Computed values

[r²SCAN+U] BiMnVO₅ (#2): average on-site force constant of Bi = 216 N/m, average on-site force constant of Mn = 133 N/m, average on-site force constant of V = 760 N/m, average on-site force constant of O = 207 N/m
[r²SCAN] EuFe₂P₂ (#139): average on-site force constant of Eu = 70 N/m, average on-site force constant of Fe = 187 N/m, average on-site force constant of P = 158 N/m
[r²SCAN+U] NaCrF₆ (#62): average on-site force constant of Na = 45 N/m, average on-site force constant of Cr = 719 N/m, average on-site force constant of F = 158 N/m
[r²SCAN+rVV10] MnIn₂Se₃S (#1): average on-site force constant of Mn = 104 N/m, average on-site force constant of In = 146 N/m, average on-site force constant of Se = 117 N/m, average on-site force constant of S = 122 N/m
[r²SCAN] Ag₆SnF₁₂ (#148): average on-site force constant of Ag = 94 N/m, average on-site force constant of Sn = 527 N/m, average on-site force constant of F = 81 N/m
[r²SCAN] tristrontium magnesium disilicate (#15): average on-site force constant of Sr = 117 N/m, average on-site force constant of Mg = 166 N/m, average on-site force constant of Si = 753 N/m, average on-site force constant of O = 266 N/m
[r²SCAN+U] Cu₃MgFe₂O₈ (#166): average on-site force constant of Cu = 245 N/m, average on-site force constant of Mg = 190 N/m, average on-site force constant of Fe = 292 N/m, average on-site force constant of O = 180 N/m
[r²SCAN] SrGe₂O₅ (#15): average on-site force constant of Sr = 155 N/m, average on-site force constant of Ge = 476 N/m, average on-site force constant of O = 252 N/m
[r²SCAN+rVV10] FrK₂Au₃Bi₂ (#166): average on-site force constant of Fr = 26 N/m, average on-site force constant of K = 25 N/m, average on-site force constant of Au = 63 N/m, average on-site force constant of Bi = 107 N/m
[r²SCAN] Cu2CdO4 (I41/a): average on-site force constant of Cu = 410 N/m, average on-site force constant of Cd = 113 N/m, average on-site force constant of O = 225 N/m
[r²SCAN] ordered Ba₀.₂₅Sr₀.₇₅O (#221): average on-site force constant of Ba = 133 N/m, average on-site force constant of Sr = 101 N/m, average on-site force constant of O = 77 N/m
[r²SCAN+rVV10] Ca6N2Te3 (R-3c): average on-site force constant of Ca = 95 N/m, average on-site force constant of N = 127 N/m, average on-site force constant of Te = 73 N/m
[r²SCAN+rVV10] copper hydrogen selenite (#14): average on-site force constant of Cu = 220 N/m, average on-site force constant of H = 208 N/m, average on-site force constant of Se = 531 N/m, average on-site force constant of O = 284 N/m
[r²SCAN+rVV10] β-cuprous iodide (#164): average on-site force constant of Cu = 43 N/m, average on-site force constant of I = 82 N/m
[r²SCAN+rVV10] PbSnTe₂ (#166): average on-site force constant of Pb = 41 N/m, average on-site force constant of Sn = 40 N/m, average on-site force constant of Te = 56 N/m
[r²SCAN+rVV10] TlSbO₂ (#15): average on-site force constant of Tl = 56 N/m, average on-site force constant of Sb = 306 N/m, average on-site force constant of O = 164 N/m
[r²SCAN] Rb4Mg3H10 (Cmce): average on-site force constant of Rb = 32 N/m, average on-site force constant of Mg = 121 N/m, average on-site force constant of H = 46 N/m
[r²SCAN] NaHoP2O7 (P21/c): average on-site force constant of Na = 39 N/m, average on-site force constant of Ho = 260 N/m, average on-site force constant of P = 1038 N/m, average on-site force constant of O = 361 N/m
[r²SCAN] SrN2 (I4/mmm): average on-site force constant of Sr = 99 N/m, average on-site force constant of N = 327 N/m
[r²SCAN+rVV10] K3ScP2 (Ibam): average on-site force constant of K = 29 N/m, average on-site force constant of Sc = 154 N/m, average on-site force constant of P = 90 N/m
[r²SCAN] BaSrGe (#62): average on-site force constant of Ba = 39 N/m, average on-site force constant of Sr = 59 N/m, average on-site force constant of Ge = 52 N/m
[r²SCAN+rVV10] HgIn₄As₄Se (#160): average on-site force constant of Hg = 68 N/m, average on-site force constant of In = 133 N/m, average on-site force constant of As = 151 N/m, average on-site force constant of Se = 104 N/m
[r²SCAN] Li2PtF6 (P42/mnm): average on-site force constant of Li = 50 N/m, average on-site force constant of Pt = 863 N/m, average on-site force constant of F = 161 N/m
[r²SCAN] CuPtO₂ (#53): average on-site force constant of Cu = 204 N/m, average on-site force constant of Pt = 419 N/m, average on-site force constant of O = 263 N/m
[r²SCAN] BaMgO₂ (#63): average on-site force constant of Ba = 109 N/m, average on-site force constant of Mg = 215 N/m, average on-site force constant of O = 137 N/m
[r²SCAN] CaHfO3 (R-3): average on-site force constant of Ca = 140 N/m, average on-site force constant of Hf = 402 N/m, average on-site force constant of O = 194 N/m
[r²SCAN+U] ZnGaVO₄ (#12): average on-site force constant of Zn = 162 N/m, average on-site force constant of Ga = 270 N/m, average on-site force constant of V = 338 N/m, average on-site force constant of O = 220 N/m
[r²SCAN] Gd₄Zr₃O₁₂ (#2): average on-site force constant of Gd = 239 N/m, average on-site force constant of Zr = 323 N/m, average on-site force constant of O = 179 N/m
[r²SCAN] Fe₅Ga (#65): average on-site force constant of Fe = 162 N/m, average on-site force constant of Ga = 151 N/m
[r²SCAN] sodium tetrachloropalladate(II) (#130): average on-site force constant of Na = 33 N/m, average on-site force constant of Pd = 220 N/m, average on-site force constant of Cl = 80 N/m
[r²SCAN] LaCu₂O₄ (#15): average on-site force constant of La = 179 N/m, average on-site force constant of Cu = 297 N/m, average on-site force constant of O = 178 N/m
[r²SCAN+rVV10] Tl3BSe3 (P21/m): average on-site force constant of Tl = 26 N/m, average on-site force constant of B = 229 N/m, average on-site force constant of Se = 113 N/m